{"formula": "Na3AcSc2Te6", "sg": "C2/m", "xc": "r2SCAN+rVV10", "band centre from the valence band top (filled shells, Te 5s) [eV]": -10.22, "electrons per atom (filled shells, Te 5p)": 4.8, "band centre from the valence band top (filled shells, Te 5p) [eV]": -1.81}
{"formula": "BaCeCuTeSe₂", "sg": "Cmcm, #63", "xc": "r2SCAN+rVV10", "band centre from the valence band top (filled shells, Cu 3d) [eV]": -2.49, "electrons per atom (filled shells, Te 5s)": 1.7, "band centre from the valence band top (filled shells, Te 5s) [eV]": -11.38, "electrons per atom (filled shells, Te 5p)": 4.8, "band centre from the valence band top (filled shells, Te 5p) [eV]": -3.03, "electrons per atom (filled shells, Se 4p)": 4.9}
{"formula": "Rb₃BiCl₆", "sg": "P2₁/c, #14", "xc": "r2SCAN+rVV10", "band centre from the valence band top (filled shells, Cl 3p) [eV]": -1.35}
{"formula": "CdSn₃I₆Br₂", "sg": "C2/m, #12", "xc": "r2SCAN+rVV10", "band centre from the valence band top (filled shells, I 5p) [eV]": -2.21, "electrons per atom (filled shells, Br 4p)": 5.4, "band centre from the valence band top (filled shells, Br 4p) [eV]": -2.75}
{"formula": "Pb4I3Br5", "sg": "P3m1", "xc": "r2SCAN+rVV10", "band centre from the valence band top (filled shells, Br 4p) [eV]": -1.84}
{"formula": "CdSiSb₂", "sg": "I4̄2d, #122", "xc": "r2SCAN+rVV10", "band centre from the valence band top (filled shells, Sb 5p) [eV]": -2.77}
{"formula": "ZnGa₂Te₃S", "sg": "P1, #1", "xc": "r2SCAN+rVV10", "band centre from the valence band top (filled shells, Te 5s) [eV]": -10.86, "electrons per atom (filled shells, Te 5p)": 4.4, "band centre from the valence band top (filled shells, Te 5p) [eV]": -2.33, "electrons per atom (filled shells, S 3p)": 4.7, "band centre from the valence band top (filled shells, S 3p) [eV]": -3.31}
{"formula": "BaLaAuTe2S", "sg": "Cmcm", "xc": "r2SCAN+rVV10", "band centre from the valence band top (filled shells, S 3p) [eV]": -3.13}
{"formula": "ordered GaTeI₀.₅Br₀.₅", "sg": "Cm, #8", "xc": "r2SCAN+rVV10", "band centre from the valence band top (filled shells, Te 5p) [eV]": -2.15, "electrons per atom (filled shells, I 5p)": 5.2, "band centre from the valence band top (filled shells, I 5p) [eV]": -1.68, "electrons per atom (filled shells, Br 4p)": 5.3, "band centre from the valence band top (filled shells, Br 4p) [eV]": -2.29}
{"formula": "K₂PbSeS", "sg": "P2₁/m, #11", "xc": "r2SCAN+rVV10", "band centre from the valence band top (filled shells, Se 4p) [eV]": -1.58, "electrons per atom (filled shells, S 3p)": 5.1, "band centre from the valence band top (filled shells, S 3p) [eV]": -1.51}
{"formula": "RbGdCdS₃", "sg": "Cmcm, #63", "xc": "r2SCAN+rVV10", "band centre from the valence band top (filled shells, Cd 4d) [eV]": -7.77, "electrons per atom (filled shells, S 3p)": 5.0, "band centre from the valence band top (filled shells, S 3p) [eV]": -1.53}
{"formula": "Rb₂SrU₂S₇", "sg": "I4/mmm, #139", "xc": "r2SCAN+rVV10", "band centre from the valence band top (filled shells, S 3p) [eV]": -1.96}
{"formula": "Rb₂KCeBr₆", "sg": "P2₁/c, #14", "xc": "r2SCAN+U", "band centre from the valence band top (filled shells, Ce 4f) [eV]": -0.19, "electrons per atom (filled shells, Br 4p)": 5.6, "band centre from the valence band top (filled shells, Br 4p) [eV]": -2.22}
{"formula": "LiHg₂GaCl₄", "sg": "Fddd, #70", "xc": "r2SCAN+rVV10", "band centre from the valence band top (filled shells, Cl 3p) [eV]": -3.37}
{"formula": "ordered Al₂CSe₀.₅S₀.₅", "sg": "I4̄, #82", "xc": "DFT-r2SCAN", "band centre from the valence band top (filled shells, S 3p) [eV]": -3.42}
{"formula": "UVI₆", "sg": "C2/m, #12", "xc": "r2SCAN+U+rVV10", "band centre from the valence band top (filled shells, I 5p) [eV]": -2.13}
{"formula": "CsVPS₅", "sg": "P1̄, #2", "xc": "r2SCAN+rVV10", "band centre from the valence band top (filled shells, S 3p) [eV]": -2.99}
{"formula": "Ca₃PbBr₆Cl₂", "sg": "C2/m, #12", "xc": "r2SCAN+rVV10", "band centre from the valence band top (filled shells, Cl 3p) [eV]": -2.24}
{"formula": "Na₃GdI₃Br₃", "sg": "R3, #146", "xc": "r2SCAN+rVV10", "band centre from the valence band top (filled shells, Br 4p) [eV]": -2.03}
{"formula": "BaCeAuSe₂S", "sg": "Cmcm, #63", "xc": "r2SCAN+rVV10", "band centre from the valence band top (filled shells, Au 5d) [eV]": -4.58, "electrons per atom (filled shells, Se 4p)": 4.9, "band centre from the valence band top (filled shells, Se 4p) [eV]": -3.03, "electrons per atom (filled shells, S 3p)": 4.8, "band centre from the valence band top (filled shells, S 3p) [eV]": -3.89}
{"formula": "Fr2KLuCl6", "sg": "Fm-3m", "xc": "r2SCAN+rVV10", "band centre from the valence band top (filled shells, Cl 3p) [eV]": -0.89}
{"formula": "ThH2Cl2", "sg": "R-3m", "xc": "r2SCAN+rVV10", "band centre from the valence band top (filled shells, Cl 3p) [eV]": -2.09}
{"formula": "Cs₂BeHfTe₄", "sg": "Fddd, #70", "xc": "r2SCAN+rVV10", "band centre from the valence band top (filled shells, Te 5p) [eV]": -1.75}
{"formula": "RbIn₂CrBr₆", "sg": "P2₁/c, #14", "xc": "r2SCAN+U+rVV10", "band centre from the valence band top (filled shells, Cr 3d) [eV]": -3.02, "electrons per atom (filled shells, Br 4p)": 5.4, "band centre from the valence band top (filled shells, Br 4p) [eV]": -2.59}
{"formula": "Sr₂SnAsP", "sg": "P2₁/m, #11", "xc": "r2SCAN+rVV10", "band centre from the valence band top (filled shells, As 4p) [eV]": -2.11, "electrons per atom (filled shells, P 3p)": 4.6, "band centre from the valence band top (filled shells, P 3p) [eV]": -1.68}
{"formula": "Ag₂PbGeS₄", "sg": "Ama2, #40", "xc": "DFT-r2SCAN", "band centre from the valence band top (filled shells, Ge 4s) [eV]": -10.58, "electrons per atom (filled shells, Ge 4p)": 2.2, "electrons per atom (filled shells, S 3p)": 4.7, "band centre from the valence band top (filled shells, S 3p) [eV]": -3.03}
{"formula": "Co₄SnSe₈", "sg": "F4̄3m, #216", "xc": "DFT-r2SCAN", "band centre from the valence band top (filled shells, Se 4p) [eV]": -3.24}
{"formula": "Rb₂Cu₂ThTe₄", "sg": "C2/m, #12", "xc": "r2SCAN+rVV10", "band centre from the valence band top (filled shells, Th 5f) [eV]": -1.64, "electrons per atom (filled shells, Te 5s)": 1.7, "band centre from the valence band top (filled shells, Te 5s) [eV]": -11.04, "electrons per atom (filled shells, Te 5p)": 4.8, "band centre from the valence band top (filled shells, Te 5p) [eV]": -2.69}
{"formula": "CsCdPuS₃", "sg": "Cmcm, #63", "xc": "r2SCAN+rVV10", "band centre from the valence band top (filled shells, Pu 5f) [eV]": -0.74, "electrons per atom (filled shells, S 3p)": 4.8, "band centre from the valence band top (filled shells, S 3p) [eV]": -2.96}
{"formula": "RaThAs2", "sg": "R-3m", "xc": "r2SCAN+rVV10", "band centre from the valence band top (filled shells, As 4p) [eV]": -1.25}
{"formula": "FrAgPaSe₃", "sg": "Cmcm, #63", "xc": "r2SCAN+rVV10", "band centre from the valence band top (filled shells, Se 4p) [eV]": -3.13}
{"formula": "Ba₂LaInSe₄", "sg": "P2/m, #10", "xc": "r2SCAN+rVV10", "band centre from the valence band top (filled shells, In 5s) [eV]": -3.17, "electrons per atom (filled shells, In 5p)": 1.1, "electrons per atom (filled shells, Se 4p)": 5.0, "band centre from the valence band top (filled shells, Se 4p) [eV]": -2.81}